Simulation summary

## TaNbO₅ [Immm, No. 71], Nb-site Ti (TiNb), 1 in 4
GGA-PBE results
lattice parameter a: 3.860 Å
lattice parameter b: 7.749 Å
unit-cell edge length c: 13.11 Å
⟨d_NN⟩ (dopant site, 5-fold coordination): 1.948 Å
volume change per atom: -0.663 %

## Li₂CdMn₃O₈ [R3̄m, No. 166], Li-site Be (BeLi), 1 in 4
GGA-PBE results
lattice parameter a: 5.718 Å
unit-cell edge length c: 16.59 Å
⟨d_NN⟩ (dopant site, 3-fold coordination): 1.618 Å
volume change per atom: -2.503 %

## Hf₂Ti₆CN₇ [I4/mmm, No. 139]
GGA-PBEsol results
lattice parameter a: 6.093 Å
unit-cell edge length c: 8.622 Å

## CdHgAsI [R3m, No. 160]
GGA-PBE results
lattice parameter a: 4.591 Å
unit-cell edge length c: 23.23 Å
mass density: 6.049 g cm⁻³
nearest-neighbor distance averaged over all atoms: 2.723 Å
minimum atomic pair distance r_min: 2.548 Å

## ordered In₀.₂₅Ga₀.₇₅Te [P3m1, No. 156], Te-site Cl (ClTe) (site 2 of 4), 6.25% Cl
PBE+D3(BJ) results
lattice parameter a: 4.136 Å
unit-cell edge length c: 16.70 Å
⟨d_NN⟩ (dopant site, 3-fold coordination): 2.627 Å
volume change per atom: -0.369 %

## ordered Mg₀.₂₅Zn₀.₇₅O [Pm, No. 6]
GGA-PBE results
lattice parameter a: 5.261 Å
lattice parameter b: 3.292 Å
unit-cell edge length c: 5.678 Å
conventional unit cell angle β: 90.00 °

## In2CTe [R3m], N substituting for C, 1 in 7
GGA-PBE results
lattice parameter a: 4.022 Å
unit-cell edge length c: 22.11 Å
⟨d_NN⟩ (dopant site, 4-fold coordination): 2.335 Å
volume change per atom: 0.503 %

## Pt₅Cu₃Al₂ [C2/m, No. 12]
GGA-PBEsol results
lattice parameter a: 4.820 Å
lattice parameter b: 13.88 Å
unit-cell edge length c: 4.446 Å
conventional unit cell angle β: 111.4 °

## LiTiO2 [P4/mmm]
GGA-PBE results
lattice parameter a: 2.969 Å
unit-cell edge length c: 3.978 Å
mass density: 4.109 g cm⁻³
nearest-neighbor distance averaged over all atoms: 1.989 Å
minimum atomic pair distance r_min: 1.989 Å
expt.: LiTiO2 (Fm-3m): density = 3.8 g/cm³ (powder, cubic, disordered Li and Ti)

## MnVO4 [Cmmm]
GGA-PBE results
lattice parameter a: 6.352 Å
lattice parameter b: 6.437 Å
unit-cell edge length c: 2.864 Å
mass density: 4.817 g cm⁻³
nearest-neighbor distance averaged over all atoms: 1.908 Å
minimum atomic pair distance r_min: 1.905 Å

## ordered Zr₀.₅Ti₀.₅O₂ [I4̄m2, No. 119], Ti-site Ta (TaTi), under -1% of biaxial strain in the (001) plane, 1 in 5
LDA results
lattice parameter a: 3.822 Å
unit-cell edge length c: 10.28 Å
⟨d_NN⟩ (dopant site, 6-fold coordination): 1.973 Å
volume change per atom: 1.073 %

## Pt2GeSi, (001) film, about 11 Å thick (on the ordered crystal's own axes)
GGA-PBEsol results
lattice parameter a: 4.630 Å
lattice parameter b: 4.919 Å
nearest-neighbor distance averaged over all atoms: 2.414 Å
thickness between the outermost atoms: 8.738 Å

## MoP [P6̄m2, No. 187]
GGA-PBE results
lattice parameter a: 3.242 Å
unit-cell edge length c: 3.193 Å
mass density: 7.250 g cm⁻³
nearest-neighbor distance averaged over all atoms: 2.460 Å
minimum atomic pair distance r_min: 2.460 Å
expt.: a = 3.23 Å (hP2), density = 7.34 g/cm³ (hexagonal, 298 K)

## Hf2SnSiO8 [I-4m2], Sb substituting for Si, 1 in 4
GGA-PBEsol results
lattice parameter a: 6.713 Å
unit-cell edge length c: 6.491 Å
⟨d_NN⟩ (dopant site, 4-fold coordination): 1.945 Å
volume change per atom: 2.286 %

## Nb3Ga2 [P4/mbm], Ta substituting for Nb (4-fold site), 1 in 18
r²SCAN results
lattice parameter a: 6.898 Å
unit-cell edge length c: 3.507 Å
⟨d_NN⟩ (dopant site, 4-fold coordination): 2.725 Å
volume change per atom: -0.094 %

## InGa₃AlP₅ [R3m, No. 160]
r²SCAN results
lattice parameter a: 3.919 Å
unit-cell edge length c: 48.19 Å